HSE06 hybrid DFT run on AuPtSr4 in P4/mmm (remark: without LO-TO splitting) finished: highest optical phonon frequency at Γ = 137 cm⁻¹
DFT-LDA run on MgHg3Te4 in P-43m finished: ω_max(Γ) of the simulation cell = 249.5 cm⁻¹, ΔH_mix relative to HgTe (F-43m) and MgTe (F-43m) = 12.40 meV per atom
HSE06 hybrid DFT run on Heusler AlRh2Mn finished: DOS within ~0.2 eV of EF = 0.279 states/eV per atom, near-EF spin polarization = 8.04 %, maximum local spin moment = 4.194 μB
SevenNet-0+D3(BJ) (machine-learned potential) run on Mg5BaP4 in P-3m1 finished: modulus of rigidity (Hill average) = 28.45 GPa, aggregate Young's modulus Y (VRH) = 74.09 GPa, elastic stiffness coefficient c11 = 98.22 GPa, elastic stiffness coefficient c12 = 49.32 GPa, elastic stiffness coefficient c13 = 43.34 GPa, elastic stiffness coefficient c33 = 94.02 GPa